Calculated properties

Formula; Symmetry; System; Functional; Nearest-neighbor distance averaged over all atoms [Å]; Film thickness measured between the outermost atomic centers [Å]; Separation of the closest pair of atoms [Å]
Sc2InAlN4; P4mm; (110) surface plane, 8.9 Å thin film; HSE06; 2.092; 6.920; 1.982
Zr6Ga2Al; P-62m; (10-10) surface plane, 6.5 Å thin film; r²SCAN; 2.807; 4.633; 2.775